* Li4Ta2O7 (I4/mmm, #139): r²SCAN magnetic moment 0.00 Bohr magnetons per atom
* Lu2In2Hf3O12 (P1, #1): PBE magnetic moment 0.00 Bohr magnetons per atom